[r2SCAN+rVV10] amorphous Ta3N5, reaction Ta-N + NH3 → Ta-NH2 + H-N of one molecule with one Ta-N bond, at one 2.06 Å bond picked as typical, with the attacked Ta bonded to 5 N, and the leaving N to 4 Ta at angles of 100°, 112° and 134° to the bond, with the molecule beside it, before it reacts (remark: a learned potential made the glass; other bonds change too): distance from the attacked Ta to the leaving N = 2.06 Å, distance from the attacked Ta to the molecule's N = 3.43 Å, distance from the molecule's N to the transferred H = 1.03 Å, distance from the leaving N to the transferred H = 2.59 Å